Relaxed structures from a DFT study of a P vacancy near the interface of HfO2 on In-terminated InP(001)

They can include metastable forms and reference structures, such as a clean host or a free molecule. Learned potentials proposed many of the starting structures, and made any amorphous part.

A periodic cell (H2Hf40In48O91P39, charge +1), relaxed in HSE06:
220
Lattice="11.8136 0 0 0 11.8136 0 -0.8021 0.7051 27.9106" pbc="T T T"
O 1.459 1.494 0.244
In 9.11 5.704 0.206
In 11.735 8.925 0.31
In 5.017 9.175 0.277
In 11.66 3.256 0.53
In 8.861 0.215 0.682
H 9.935 10.587 0.87
In 2.784 0.144 1.207
P 7.234 4.502 1.559
P 1.522 4.913 1.564
P 6.961 10.448 1.585
P 10.141 7.502 1.661
P 4.447 1.868 1.88
P 10.217 1.849 2.07
P 1.18 10.313 2.067
In 3.105 8.833 2.962
In 8.581 9.061 3.011
In 2.799 3.35 3.159
In -0.081 6.149 3.176
In 5.796 0.147 3.281
In 6.026 5.853 3.328
In 11.6 0.187 3.402
In 8.628 3.246 3.379
P 1.372 1.754 4.647
P 1.44 7.607 4.605
P 4.281 4.69 4.718
P 10.2 4.728 4.708
P 7.226 7.605 4.653
P 4.23 10.493 4.656
P 10.041 10.454 4.655
P 7.212 1.659 4.763
In 2.77 0.195 6.129
In 11.632 3.15 6.146
In -0.145 9.046 6.06
In 5.709 3.133 6.202
In 2.762 6.148 6.197
In 8.702 6.145 6.205
In 5.688 9.045 6.16
In 8.677 11.955 6.204
P 10.168 1.638 7.63
P 4.204 1.681 7.637
P 1.267 4.646 7.619
P 7.185 4.641 7.641
P 10.19 7.623 7.618
P 1.254 10.549 7.597
P 7.192 10.478 7.648
P 4.228 7.596 7.68
In 8.659 3.113 9.083
In 2.712 3.17 9.099
In -0.217 6.106 9.113
In 8.685 9.022 9.139
In 2.687 9.062 9.118
In 5.695 11.986 9.051
In 5.684 6.091 9.15
In -0.214 11.964 9.157
P 7.168 1.614 10.538
P 10.113 4.605 10.547
P 4.195 10.564 10.526
P 1.233 1.715 10.582
P 4.117 4.67 10.609
P 7.197 7.544 10.606
P 1.202 7.595 10.621
P 10.17 10.431 10.667
In 5.606 3.087 11.914
In 5.661 9.07 11.966
In 8.619 11.908 12.023
In 2.724 12.043 11.987
In -0.183 3.244 12.083
In 8.631 5.995 12.082
In 2.59 6.121 12.162
In -0.273 8.904 12.284
P 10.052 1.692 13.406
P 7.034 4.51 13.417
P 4.21 1.661 13.528
P 4.168 7.707 13.483
P 7.099 10.477 13.525
P 1.341 10.556 13.486
P 1.018 4.784 13.71
P 10.012 7.329 13.727
In 2.877 3.439 14.692
In 11.366 11.848 14.692
In 8.34 2.872 14.827
In 5.631 6.106 14.763
In 8.408 8.868 14.995
In 3.01 9.382 15.017
In 5.806 12.097 14.983
O 10.176 10.18 15.171
O 3.993 5.086 15.599
In 10.942 6.013 15.798
O 7.19 1.506 15.918
O 9.453 4.308 15.907
O 7.067 7.133 15.904
O 4.481 10.67 15.955
H 2.204 8.902 16.459
O 2.481 3.075 16.741
O -0.467 7.936 16.754
O -0.276 11.846 16.759
O 0.864 5.642 17.123
Hf 10.665 9.87 17.06
O 8.565 9.065 17.154
Hf 3.034 5.09 17.387
O 5.01 1.167 17.638
O 6.918 3.621 17.732
Hf 8.842 4.094 17.799
O 6.765 11.25 17.799
O 9.045 2.056 17.921
O 10.179 5.759 17.945
O 2.934 7.086 17.857
Hf 7.12 7.403 17.88
Hf 4.786 10.87 17.903
O -0.071 2.814 17.986
Hf 7.037 1.53 18.157
Hf 3.328 2.022 18.217
Hf 0.917 7.546 18.228
O 5.731 8.816 18.214
O 0.575 9.55 18.296
Hf 10.859 1.094 18.384
O 4.312 3.882 18.351
O 9.716 11.116 18.366
O 2.874 11.787 18.383
O 5.428 6.344 18.479
Hf -0.01 4.55 18.81
O 7.773 5.596 18.962
Hf 8.047 10.185 19.034
O 1.962 4.851 19.191
Hf 4.18 7.715 19.404
O 8.432 7.976 19.394
Hf 5.89 4.56 19.496
O 3.939 9.804 19.521
O 9.85 4.143 19.618
O 0.372 11.891 19.614
Hf 1.808 10.46 19.651
O 6.239 2.59 19.88
O -0.27 6.863 19.879
O 2.085 8.205 19.935
O 7.661 12.274 19.913
Hf 9.444 6.321 20.008
O 3.001 2.452 20.135
O 10.327 1.499 20.532
O 4.081 5.471 20.612
O 6.717 9.806 20.627
O 9.406 10.093 20.636
O 4.952 12.121 20.72
O 0.231 4.068 20.801
Hf 2.243 4.295 21.132
Hf 10.85 11.452 21.226
O 0.474 9.888 21.326
Hf 6.714 1.396 21.425
O 4.75 7.958 21.372
Hf 4.9 10.223 21.43
Hf 10.164 3.299 21.498
O 2.767 11.098 21.472
O 6.422 5.026 21.561
O 9.235 5.222 21.748
Hf 0.93 7.794 21.698
Hf 3.337 1.265 21.757
O 8.176 2.755 22.089
Hf 8.111 9.88 22.147
O 1.936 2.685 22.308
O 1.802 5.986 22.336
Hf 4.917 6.125 22.393
O 4.946 2.132 22.547
O 8.042 7.967 22.556
O 6.638 11.386 22.631
O 0.34 12.245 22.572
O 9.581 11.209 22.846
O -0.513 7.721 22.938
O 2.237 8.761 22.97
Hf 7.783 4.632 23.194
Hf 1.539 10.676 23.218
O 11.107 3.384 23.318
O 3.847 4.545 23.278
O 4.547 10.155 23.417
O 2.649 0.728 23.716
Hf 0.687 2.012 23.835
O 6.411 6.058 23.959
O 3.956 6.823 24.235
O 8.983 5.972 24.34
O 7.943 9.837 24.287
O -0.154 10.044 24.282
Hf 4.622 2.991 24.43
O 6.528 3.251 24.365
Hf 2.119 5.673 24.396
Hf 7.933 7.754 24.54
Hf 6.152 10.86 24.645
O 8.891 3.46 24.658
O 1.813 3.633 24.673
O 10.755 0.956 24.785
O 0.086 5.943 24.836
Hf 3.624 8.846 24.794
Hf 9.789 10.817 24.82
O 5.154 0.878 24.936
Hf -0.202 8.08 24.9
O 5.862 8.491 24.894
O 2.333 10.392 25.095
Hf 10.339 4.719 25.191
O 1.869 7.624 25.252
O 7.87 11.994 25.322
O 9.714 8.585 25.385
Hf 7.777 2.117 25.649
Hf 3.317 12.089 25.741
O 1.3 1.314 25.802
Hf 5.382 6.568 25.807
O 5.035 4.626 26.111
O 4.677 10.426 26.087
O 3.629 2.404 26.299
O -0.312 3.41 26.313
O 7.222 6.945 26.466
Hf 1.781 3.273 26.642
O 2.291 5.226 26.58
Hf -0.651 1.185 26.681
O 10.598 11.072 26.759
O 3.956 7.851 26.895
O 9.313 1.888 27.003
O 9.702 5.199 27.136
O 0.191 8.275 27.086
O 6.718 2.249 27.347
In 1.883 7.107 27.411
O 3.032 11.597 27.698
In 5.13 3.455 27.868

A periodic cell (H2Hf40In48O91P39, charge +1), relaxed in HSE06:
220
Lattice="11.8136 0 0 0 11.8136 0 -0.8021 0.7051 27.9106" pbc="T T T"
In 5.224 9.167 0.125
In 9.06 5.685 0.243
O 1.479 1.427 0.252
In 11.754 8.911 0.332
In 11.633 3.228 0.556
In 8.862 0.218 0.683
H 9.888 10.565 0.816
In 2.819 0.057 1.186
P 7.123 4.598 1.598
P 1.504 4.888 1.565
P 6.951 10.409 1.614
P 10.132 7.493 1.662
P 4.426 1.84 1.853
P 10.187 1.835 2.11
P 1.268 10.206 2.106
In 5.649 6.179 3.15
In 8.562 9 3.058
In 2.788 3.324 3.168
In 11.701 6.12 3.183
In 3.123 8.656 3.157
In 5.735 0.124 3.289
In 11.622 0.131 3.389
In 8.535 3.281 3.356
P 1.349 1.729 4.644
P 10.026 10.441 4.649
P 7.174 1.642 4.744
P 4.253 4.699 4.702
P 10.153 4.702 4.699
P 1.347 7.547 4.697
P 7.161 7.571 4.652
P 4.202 10.475 4.697
In 11.595 3.129 6.133
In 11.605 9.03 6.106
In 2.739 0.186 6.151
In 5.678 3.143 6.171
In 2.727 6.083 6.226
In 8.643 6.121 6.183
In 5.695 9.039 6.18
In 8.654 11.952 6.189
P 10.14 1.624 7.63
P 4.186 1.684 7.632
P 1.221 4.605 7.639
P 7.151 4.621 7.643
P 10.127 7.591 7.629
P 1.223 10.534 7.61
P 4.202 7.578 7.673
P 7.184 10.482 7.66
In 5.674 11.989 9.047
In 2.688 3.149 9.109
In 8.633 3.102 9.081
In -0.252 6.091 9.114
In 5.655 6.082 9.148
In 2.669 9.043 9.116
In 8.656 9.011 9.152
In -0.239 11.956 9.163
P 7.147 1.607 10.543
P 4.176 10.555 10.519
P 1.21 1.7 10.594
P 10.087 4.59 10.553
P 4.091 4.66 10.615
P 7.167 7.531 10.612
P 1.178 7.58 10.618
P 10.15 10.42 10.671
In 5.59 3.085 11.914
In 5.639 9.064 11.965
In 8.602 11.901 12.021
In 2.71 12.029 11.986
In -0.203 3.238 12.086
In 8.613 5.99 12.082
In 2.569 6.116 12.164
In -0.287 8.895 12.28
P 10.037 1.683 13.407
P 7.021 4.505 13.419
P 4.195 1.655 13.526
P 4.15 7.701 13.487
P 1.33 10.542 13.486
P 7.088 10.468 13.522
P 1.001 4.775 13.718
P 10.002 7.322 13.724
In 2.867 3.433 14.692
In 11.36 11.843 14.685
In 8.336 2.876 14.827
In 5.626 6.108 14.76
In 8.405 8.864 14.99
In 3.002 9.38 15.02
In 5.806 12.1 14.967
O 10.172 10.175 15.169
O 3.99 5.079 15.594
In 10.96 6.005 15.782
O 7.19 1.503 15.913
O 9.463 4.308 15.903
O 7.065 7.132 15.903
O 4.485 10.669 15.945
H 2.217 8.923 16.481
O 2.486 3.073 16.745
O -0.45 7.931 16.745
O -0.268 11.839 16.753
O 0.877 5.637 17.122
Hf 10.672 9.862 17.052
O 8.572 9.058 17.152
Hf 3.044 5.086 17.384
O 5.018 1.164 17.636
O 6.932 3.622 17.723
Hf 8.856 4.094 17.795
O 6.773 11.246 17.792
O 9.057 2.054 17.911
O 10.197 5.759 17.945
O 2.945 7.084 17.851
Hf 7.134 7.4 17.878
Hf 4.794 10.871 17.887
O -0.058 2.809 17.984
Hf 7.048 1.529 18.145
Hf 3.336 2.02 18.217
Hf 0.928 7.543 18.224
O 5.742 8.813 18.213
O 4.324 3.878 18.348
O 0.577 9.545 18.3
Hf 10.867 1.088 18.376
O 9.724 11.113 18.355
O 2.882 11.784 18.377
O 5.438 6.341 18.478
Hf 0.005 4.544 18.806
O 7.787 5.595 18.958
Hf 8.058 10.186 19.028
O 1.977 4.854 19.193
Hf 4.194 7.718 19.39
O 8.447 7.976 19.395
Hf 5.903 4.559 19.492
O 3.951 9.804 19.51
O 9.865 4.141 19.615
Hf 1.819 10.46 19.645
O 0.382 11.886 19.609
O 6.254 2.593 19.87
O -0.252 6.865 19.884
O 2.101 8.205 19.931
O 7.674 12.277 19.9
Hf 9.461 6.319 20.002
O 3.009 2.447 20.136
O 10.34 1.495 20.53
O 4.101 5.439 20.622
O 6.736 9.806 20.629
O 9.423 10.099 20.631
O 4.973 12.125 20.722
O 0.25 4.062 20.797
Hf 2.26 4.291 21.132
Hf 10.87 11.454 21.224
O 0.494 9.885 21.331
Hf 6.738 1.41 21.417
O 4.762 7.944 21.359
Hf 4.912 10.222 21.401
Hf 10.189 3.298 21.496
O 2.783 11.103 21.462
O 6.448 5.032 21.563
O 9.262 5.227 21.748
Hf 0.954 7.789 21.697
Hf 3.364 1.27 21.761
O 8.199 2.763 22.088
Hf 8.137 9.881 22.143
O 1.965 2.69 22.322
O 1.822 5.984 22.343
Hf 4.934 6.113 22.391
O 4.972 2.146 22.544
O 8.064 7.969 22.563
O 6.692 11.419 22.617
O 0.362 12.248 22.569
O 9.616 11.192 22.851
O -0.476 7.72 22.95
O 2.277 8.763 22.961
Hf 7.815 4.636 23.192
Hf 1.558 10.678 23.21
O 11.131 3.368 23.308
O 3.863 4.545 23.293
O 4.595 10.158 23.384
O 2.671 0.719 23.713
Hf 0.706 2.015 23.837
O 6.43 6.047 23.965
O 3.971 6.814 24.247
O 7.958 9.846 24.289
O -0.121 10.047 24.294
Hf 4.657 3.005 24.447
O 6.568 3.254 24.366
Hf 2.133 5.665 24.406
O 9.002 5.981 24.353
Hf 7.952 7.762 24.544
Hf 6.195 10.913 24.6
O 8.931 3.468 24.664
O 1.816 3.634 24.698
Hf 3.659 8.848 24.749
O 10.781 0.95 24.791
Hf 9.819 10.816 24.826
O 5.173 0.905 24.919
O 0.1 5.943 24.869
Hf -0.175 8.084 24.911
O 5.87 8.463 24.88
O 2.376 10.39 25.079
Hf 10.341 4.739 25.246
O 1.9 7.623 25.259
O 7.9 12.017 25.312
O 9.736 8.596 25.38
Hf 7.81 2.136 25.661
Hf 3.336 12.101 25.728
O 1.325 1.309 25.807
Hf 5.409 6.561 25.797
O 4.741 10.452 26.015
O 5.063 4.614 26.096
O 3.642 2.397 26.301
O -0.294 3.419 26.353
O 7.235 6.955 26.467
O 2.334 5.224 26.594
Hf -0.629 1.181 26.691
Hf 1.799 3.264 26.669
O 10.625 11.068 26.778
O 3.977 7.929 26.938
O 9.338 1.898 27.016
O 0.204 8.267 27.091
O 9.672 5.189 27.167
O 6.733 2.251 27.356
In 1.885 7.095 27.418
O 3.082 11.496 27.681
In 5.173 3.499 27.904

A periodic cell (H2Hf40In48O91P39, net moment 1 μB), relaxed in HSE06:
220
Lattice="11.8136 0 0 0 11.8136 0 -0.8021 0.7051 27.9106" pbc="T T T"
In 6.059 2.885 0.07
O 1.495 1.426 0.241
In 5.17 9.287 0.22
In 8.97 5.782 0.32
In -0.003 8.93 0.35
In 11.681 3.269 0.627
In 8.938 0.265 0.78
H 10.102 10.684 0.995
In 2.842 0.12 1.217
P 1.56 4.944 1.585
P 7.062 4.717 1.691
P 10.148 7.561 1.689
P 7.055 10.545 1.656
P 4.463 1.895 1.87
P 1.367 10.188 2.134
P 10.233 1.915 2.185
In 8.589 9.077 3.096
In 2.839 3.376 3.196
In -0.089 6.172 3.186
In 5.453 6.399 3.196
In 5.807 0.21 3.307
In 3.206 8.636 3.268
In 11.669 0.129 3.386
In 8.533 3.373 3.374
P 1.386 1.752 4.645
P 10.186 4.752 4.718
P 1.351 7.573 4.746
P 7.188 7.606 4.665
P 4.272 10.531 4.712
P 10.072 10.48 4.69
P 7.216 1.714 4.79
P 4.278 4.723 4.765
In 11.619 3.148 6.124
In 11.622 9.055 6.145
In 2.774 0.215 6.152
In 8.686 0.179 6.203
In 5.695 3.177 6.21
In 8.66 6.165 6.187
In 5.746 9.072 6.193
In 2.732 6.09 6.255
P 10.17 1.656 7.647
P 1.255 10.565 7.625
P 4.206 1.701 7.659
P 1.224 4.615 7.664
P 7.179 4.658 7.665
P 4.221 7.609 7.675
P 10.141 7.614 7.658
P 7.216 10.519 7.682
In 8.649 3.124 9.087
In 2.698 3.16 9.119
In -0.244 6.104 9.127
In 5.665 6.108 9.148
In 2.689 9.059 9.12
In 5.689 12.002 9.062
In 8.668 9.031 9.168
In -0.219 11.975 9.168
P 7.165 1.622 10.55
P 4.191 10.565 10.531
P 1.223 1.712 10.607
P 10.097 4.603 10.567
P 4.102 4.678 10.614
P 7.175 7.548 10.622
P 1.192 7.595 10.622
P 10.169 10.435 10.678
In 5.592 3.092 11.905
In 5.642 9.068 11.974
In 8.612 11.905 12.021
In 2.716 12.031 11.99
In -0.196 3.244 12.091
In 8.61 5.995 12.081
In 2.575 6.122 12.162
In -0.283 8.897 12.282
P 10.049 1.681 13.406
P 7.022 4.503 13.412
P 4.201 1.659 13.518
P 4.153 7.701 13.493
P 1.334 10.541 13.486
P 7.096 10.469 13.52
P 1.005 4.784 13.713
P 9.998 7.324 13.72
In 2.865 3.431 14.679
In 11.359 11.833 14.684
In 8.328 2.857 14.809
In 5.624 6.095 14.755
In 8.399 8.857 14.991
In 3 9.377 15.019
In 5.803 12.096 14.958
O 10.165 10.168 15.16
O 3.993 5.066 15.585
In 10.942 6 15.772
O 7.185 1.492 15.901
O 9.446 4.293 15.874
O 7.062 7.107 15.903
O 4.486 10.667 15.924
H 2.227 8.949 16.493
O 2.473 3.061 16.725
O -0.45 7.925 16.72
O -0.273 11.816 16.747
Hf 10.663 9.85 17.047
O 0.867 5.625 17.093
O 8.562 9.042 17.145
Hf 3.036 5.07 17.375
O 5.011 1.151 17.626
O 6.909 3.599 17.714
Hf 8.829 4.084 17.764
O 2.936 7.071 17.821
O 6.765 11.232 17.778
O 9.042 2.043 17.892
O -0.072 2.79 17.95
O 10.176 5.75 17.899
Hf 7.115 7.377 17.878
Hf 4.785 10.864 17.87
Hf 7.038 1.513 18.146
Hf 3.319 2.001 18.197
Hf 0.917 7.525 18.208
O 5.717 8.799 18.178
O 4.307 3.855 18.336
O 0.56 9.527 18.29
O 2.869 11.764 18.34
Hf 10.852 1.076 18.366
O 9.713 11.095 18.351
O 5.417 6.326 18.502
Hf -0.013 4.529 18.767
O 7.768 5.577 18.94
Hf 8.043 10.171 19.025
O 1.959 4.854 19.167
Hf 4.179 7.74 19.354
O 8.425 7.955 19.382
Hf 5.88 4.531 19.51
O 3.943 9.805 19.494
O 9.844 4.136 19.566
Hf 1.806 10.449 19.63
O 0.376 11.873 19.591
O 6.245 2.566 19.866
O -0.271 6.84 19.851
O 2.093 8.189 19.903
O 7.654 12.25 19.896
Hf 9.446 6.294 19.987
O 2.973 2.401 20.111
O 10.305 1.446 20.477
O 6.713 9.778 20.618
O 9.399 10.063 20.621
O 0.223 4.022 20.74
O 4.095 5.285 20.658
O 4.959 12.1 20.717
Hf 2.223 4.249 21.105
Hf 10.85 11.414 21.2
O 4.734 7.878 21.315
O 0.473 9.853 21.294
Hf 6.718 1.387 21.427
Hf 10.143 3.248 21.44
Hf 4.897 10.206 21.405
O 2.767 11.081 21.441
O 6.457 5.002 21.557
O 9.251 5.209 21.723
Hf 0.951 7.77 21.683
Hf 3.353 1.249 21.759
O 8.182 2.735 22.085
Hf 8.114 9.865 22.143
O 1.957 2.662 22.307
O 1.801 5.944 22.309
Hf 4.912 6.058 22.386
O 4.968 2.126 22.533
O 0.334 12.193 22.544
O 8.048 7.96 22.564
O 6.664 11.391 22.611
O 9.598 11.174 22.834
O -0.473 7.698 22.942
O 2.27 8.746 22.918
O 11.077 3.22 23.172
Hf 7.833 4.624 23.2
Hf 1.546 10.645 23.2
O 3.842 4.502 23.366
O 4.579 10.13 23.382
O 2.641 0.676 23.679
Hf 0.654 1.976 23.788
O 6.415 6.011 23.936
O 3.951 6.796 24.179
O 7.944 9.842 24.284
O -0.148 10.039 24.278
O 6.617 3.217 24.355
Hf 2.085 5.648 24.381
O 8.971 5.99 24.359
Hf 4.699 2.987 24.462
Hf 7.915 7.763 24.552
Hf 6.169 10.883 24.617
O 8.969 3.495 24.737
O 1.625 3.656 24.652
O 10.714 0.942 24.803
Hf 3.645 8.808 24.764
Hf 9.796 10.82 24.824
O 5.167 0.878 24.909
O 0.027 5.941 24.915
Hf -0.208 8.079 24.909
O 5.868 8.449 24.856
O 2.355 10.361 25.071
O 1.856 7.606 25.189
O 7.879 11.999 25.328
Hf 10.247 4.838 25.433
O 9.707 8.584 25.389
Hf 7.827 2.123 25.691
Hf 3.318 12.092 25.696
O 1.261 1.307 25.761
Hf 5.375 6.522 25.774
O 4.706 10.426 26.028
O 5.092 4.571 26.119
O 3.575 2.401 26.174
O -0.365 3.45 26.43
O 2.318 5.197 26.533
O 7.206 6.934 26.469
Hf 1.76 3.251 26.601
Hf -0.644 1.174 26.7
O 3.958 7.739 26.769
O 10.63 11.053 26.776
O 9.327 1.87 27.065
O 0.228 8.27 27.084
O 9.627 5.273 27.309
O 6.746 2.301 27.363
In 1.921 7.088 27.359
O 3.092 11.666 27.655

A periodic cell (H2Hf40In48O91P39, charge -1), relaxed in HSE06:
220
Lattice="11.8136 0 0 0 11.8136 0 -0.8021 0.7051 27.9106" pbc="T T T"
In 6.084 2.929 0.095
O 1.492 1.448 0.237
In 8.96 5.821 0.336
In 4.893 9.215 0.293
In 0.029 8.957 0.369
In 11.706 3.292 0.647
In 8.967 0.254 0.835
H 10.239 10.749 1.088
In 2.841 0.16 1.236
P 1.588 4.965 1.606
P 7.072 10.542 1.601
P 7.061 4.758 1.719
P 10.162 7.588 1.7
P 4.487 1.917 1.881
P 10.254 1.947 2.203
P 1.412 10.191 2.16
In 8.586 9.118 3.086
In 2.864 3.386 3.211
In -0.071 6.197 3.195
In 3.317 8.589 3.229
In 5.878 0.211 3.268
In 5.421 6.422 3.287
In 11.676 0.117 3.367
In 8.544 3.4 3.376
P 1.401 1.745 4.64
P 10.212 4.762 4.727
P 1.384 7.602 4.734
P 7.233 7.61 4.683
P 4.321 10.536 4.68
P 10.088 10.482 4.702
P 7.241 1.724 4.794
P 4.292 4.692 4.82
In 2.806 0.201 6.12
In -0.174 3.145 6.114
In -0.171 9.052 6.137
In 8.706 0.185 6.2
In 5.714 3.151 6.232
In 2.733 6.098 6.248
In 8.691 6.173 6.196
In 5.773 9.078 6.179
P 1.279 10.566 7.617
P 4.216 1.677 7.67
P 10.188 1.66 7.651
P 1.235 4.615 7.667
P 7.199 4.657 7.669
P 4.238 7.614 7.668
P 10.166 7.619 7.673
P 7.234 10.523 7.686
In 8.664 3.123 9.086
In 2.71 3.154 9.109
In -0.229 6.1 9.13
In 5.677 6.108 9.136
In 2.704 9.058 9.109
In 5.702 11.99 9.068
In 8.681 9.031 9.165
In -0.199 11.971 9.157
P 4.201 10.556 10.539
P 7.177 1.619 10.552
P 1.236 1.709 10.606
P 10.108 4.601 10.572
P 4.114 4.675 10.607
P 7.184 7.547 10.62
P 1.209 7.594 10.623
P 10.184 10.435 10.677
In 5.598 3.088 11.899
In 5.651 9.06 11.976
In 8.623 11.901 12.018
In 2.725 12.027 11.988
In -0.184 3.24 12.087
In 8.615 5.991 12.078
In 2.588 6.115 12.156
In -0.274 8.893 12.275
P 10.058 1.678 13.403
P 7.026 4.498 13.408
P 4.208 1.657 13.516
P 4.16 7.694 13.496
P 1.341 10.537 13.484
P 7.104 10.466 13.518
P 1.015 4.782 13.707
P 10.002 7.321 13.716
In 2.87 3.428 14.677
In 11.365 11.828 14.68
In 8.33 2.848 14.801
In 5.628 6.085 14.756
In 8.403 8.853 14.989
In 3.004 9.372 15.018
In 5.807 12.09 14.954
O 10.166 10.166 15.154
O 3.995 5.061 15.584
In 10.935 6 15.77
O 7.186 1.488 15.894
O 9.442 4.287 15.862
O 7.065 7.098 15.902
O 4.487 10.666 15.917
H 2.232 8.956 16.496
O 2.467 3.059 16.72
O -0.451 7.926 16.711
O -0.274 11.812 16.742
Hf 10.66 9.85 17.044
O 0.863 5.623 17.083
O 8.561 9.04 17.139
Hf 3.032 5.067 17.375
O 5.007 1.151 17.621
O 6.902 3.596 17.706
Hf 8.819 4.084 17.752
O 2.931 7.069 17.808
O 6.761 11.231 17.771
O 9.036 2.043 17.885
O -0.079 2.789 17.937
O 10.167 5.749 17.878
Hf 7.109 7.374 17.876
Hf 4.781 10.865 17.865
Hf 7.034 1.511 18.148
Hf 3.313 1.998 18.194
Hf 0.912 7.522 18.203
O 5.71 8.799 18.165
O 4.301 3.851 18.332
O 0.552 9.525 18.284
O 9.706 11.096 18.342
O 2.864 11.762 18.326
Hf 10.847 1.076 18.361
O 5.41 6.326 18.503
Hf -0.021 4.53 18.757
O 7.762 5.577 18.93
Hf 8.036 10.171 19.025
O 1.951 4.86 19.162
Hf 4.172 7.747 19.343
O 8.417 7.954 19.376
O 9.835 4.14 19.549
Hf 5.873 4.527 19.515
O 3.937 9.808 19.485
Hf 1.799 10.448 19.627
O 0.373 11.875 19.581
O -0.282 6.833 19.834
O 6.241 2.562 19.861
O 2.087 8.188 19.892
O 7.645 12.247 19.893
Hf 9.438 6.291 19.984
O 2.956 2.395 20.102
O 10.295 1.44 20.456
O 6.704 9.776 20.61
O 9.389 10.064 20.615
O 0.212 4.017 20.724
O 4.089 5.257 20.657
O 4.95 12.1 20.708
Hf 2.209 4.249 21.105
Hf 10.843 11.412 21.195
O 4.728 7.867 21.296
O 0.461 9.853 21.275
Hf 6.705 1.384 21.433
Hf 10.126 3.24 21.422
Hf 4.892 10.209 21.404
O 2.759 11.081 21.43
O 6.457 4.994 21.543
O 9.246 5.208 21.71
Hf 0.947 7.772 21.686
Hf 3.342 1.249 21.758
O 8.177 2.729 22.076
Hf 8.104 9.874 22.144
O 1.948 2.663 22.302
O 1.79 5.941 22.299
Hf 4.904 6.048 22.377
O 4.963 2.126 22.522
O 0.321 12.192 22.535
O 8.051 7.969 22.557
O 6.649 11.39 22.607
O 9.588 11.182 22.826
O -0.472 7.706 22.943
O 2.262 8.751 22.899
O 11.05 3.195 23.142
Hf 7.837 4.619 23.207
Hf 1.536 10.645 23.198
O 3.834 4.496 23.371
O 4.575 10.124 23.373
O 2.626 0.672 23.663
Hf 0.635 1.978 23.78
O 6.414 6.003 23.91
O 3.948 6.804 24.141
O 6.631 3.211 24.343
O 8.965 5.994 24.348
O 7.94 9.851 24.276
O -0.162 10.049 24.268
Hf 2.072 5.662 24.388
Hf 4.709 2.99 24.463
Hf 7.917 7.773 24.548
O 1.567 3.681 24.633
Hf 6.151 10.876 24.639
O 10.682 0.953 24.807
O 8.972 3.511 24.766
O 5.881 8.452 24.841
Hf 3.648 8.809 24.772
Hf 9.782 10.835 24.826
O 5.175 0.88 24.904
O 0.007 5.961 24.923
Hf -0.213 8.094 24.92
O 2.337 10.359 25.061
O 1.85 7.619 25.176
O 7.869 11.994 25.34
O 9.697 8.588 25.388
Hf 10.229 4.869 25.472
O 1.226 1.327 25.737
Hf 7.826 2.123 25.71
Hf 5.385 6.509 25.746
Hf 3.318 12.089 25.687
O 4.668 10.418 26.015
O 3.545 2.417 26.112
O 5.091 4.563 26.113
O -0.39 3.466 26.442
O 2.291 5.21 26.521
O 7.214 6.92 26.457
Hf 1.745 3.258 26.577
Hf -0.653 1.18 26.706
O 3.973 7.669 26.697
O 10.631 11.054 26.771
O 9.316 1.852 27.09
O 0.222 8.278 27.079
O 9.628 5.307 27.344
O 6.741 2.34 27.355
In 1.948 7.127 27.367
O 3.058 11.786 27.621
